First-principles data

At the r²SCAN+rVV10 level, the band of the O-C stretch of CH3 bonded to O (the lower in wavenumber of 2 such; one mode per cell) at the reacting site after the step O-Hf(OMe)3* → O-HfH(OMe)2* + H2C=O (earlier: Hf(OMe)4 monomer binds at O-H and loses OMe as MeOH) on α-cristobalite SiO₂(101) surface with 4.9 single silanol groups per nm² (1.6 nm² cell) (remark: not checked against measurements; the product may have lower forms) shows an IR intensity per cell with the field normal to the surface of 2.2 km/mol.

According to r²SCAN+rVV10, the band of the bend of OH bonded to Si (mixed with the Si-O stretch of OH bonded to Si; 3 modes per cell) at the reacting site before the step O-H* + HfCl4 → O-HfCl3* + HCl on Si(100)-(2×1), with one OH and one H on each dimer, and every OH on the same side of the row (1.2 nm² cell) (remark: not checked against measurements) has an IR intensity per cell with the field normal to the surface of 47 km/mol.

According to rev-vdW-DF2, the band of the symmetric Al-O stretch of OH bonded to two Al and Hf (mixed with the symmetric Hf-O stretch of OH bonded to Hf; one mode per cell) at the reacting site before the step O-H* + O-Hf(OH)3* → (O)2Hf(OH)2* + H2O (earlier: HfCl4 binds at O-H and loses Cl as HCl, then H2O replaces the grafted group's Cl with OH, releasing HCl (three times)) on hydroxyl-terminated α-Al₂O₃(0001) (15.3 μ-OH/nm²) (1.4 nm² cell) (remark: not checked against measurements; less sure, as it couples to atoms that were held) has an IR intensity per cell with the field normal to the surface of 0.4 km/mol.

At the GGA-PBEsol level, the band of the bend of NH bonded to two Si (the higher in wavenumber of 2 such; one mode per cell) at the reacting site before the step N-MoF5* + NH3 → N-MoF4(NH2)* + HF (earlier: MoF6 binds at N-H and loses F as HF; one surface proton had also moved) on β-Si₃N₄(0001) with surface densities of 6.0 nm⁻² for NH₂ and 6.0 nm⁻² for NH (1.5 nm² cell) (remark: not checked against measurements) shows an IR intensity per cell with the field normal to the surface of 5.8 km/mol.

At the GGA-PBEsol level, the band of the C-C stretch of CH3 bonded to C (mixed with the rock of CH3 bonded to C; symmetric N-C stretch of CH bonded to two C and N; the 2nd highest in wavenumber of 4 such; one mode per cell) at the reacting site after the step SiH3(NiPr2) → SiH3* + NiPr2* on pristine Ru(0001) (1.0 nm² cell) (remark: not checked against measurements; the product may have lower forms) shows an IR intensity per cell with the field normal to the surface of 1.1 km/mol.

According to GGA-PBEsol, the band of the Ta-O stretch of O bonded to Hf and Ta (one mode per cell) at the reacting site after the step O-H* + TaCl5 → O-TaCl4* + HCl on (1̄11) facet of monoclinic HfO₂ hydroxylated to 2.3 terminal and 2.3 bridging OH sites per nm² (1.3 nm² cell) (remark: not checked against measurements; the product may have lower forms; rough, from few k-points) has an in-plane IR intensity per cell (x + y) of 310 km/mol.

At the rev-vdW-DF2 level, the band of the O-H stretch of OH bonded to two Zr (one mode per cell) at the reacting site after the step O-H* + MoO2Cl2 → O-MoO2Cl* + HCl on OH-terminated monoclinic ZrO₂(001) (7.5 bridging OH nm⁻²) (1.1 nm² cell) (remark: not checked against measurements; the product may have lower forms) shows an IR intensity per cell with the field normal to the surface of 28 km/mol.